DFT results

## AgIrS2 in R3m
r²SCAN results
volumetric mass density: 8.17 g/cm^3
cohesive energy (E_coh): 4.29 eV atom⁻¹

## MoGeSi in #123
r²SCAN results
volumetric mass density: 7.67 g/cm^3
cohesive energy (E_coh): 4.98 eV atom⁻¹
total DOS at the Fermi energy: 0.084 per eV per atom